Calculated properties

formula  symmetry  case  functional  remark  formation energy E_f [eV]
ordered In₀.₅Ga₀.₂₅Al₀.₂₅N  Pm  neutral indium-on-gallium antisite defect, 32-atom supercell, elemental reference states  DFT (PBEsol)  doubtful: it includes the strain energy of another functional's geometry  1.26
WNbSe₄  Pmmn  neutral niobium vacancy, 24-atom supercell, elemental reference states  DFT-LDA  doubtful: it includes the strain energy of another functional's geometry  5.18
Mg2PCl  P3m1  neutral Mg vacancy (4-fold site), 36-atom cell, from the pure elements  MACE-MPA-0 (machine-learned potential)  -  1.78
Ge3Si5  P3m1  neutral Ge interstitial, 32-atom cell, Ge-rich  vdW-DF-cx  doubtful: it includes the strain energy of another functional's geometry  2.83
CuIr  P6̄m2  neutral iridium vacancy, supercell of 36 atoms, under iridium-rich conditions  PET-MAD-S 1.6 (machine-learned potential)  -  1.66
W2Cr2CN  P4mm  neutral Cr-on-W antisite (next to 1 C and 4 N), 24-atom cell, from the pure elements  MACE-MPA-0 (machine-learned potential)  -  -0.61
aluminum nitride (AlN)  -  neutral nitrogen vacancy, supercell of 48 atoms, under nitrogen-rich conditions  r2SCAN meta-GGA  -  6.64
α-titanium  -  neutral carbon in an interstitial position, 36-atom supercell, elemental reference states  DFT (PBE)  -  -1.73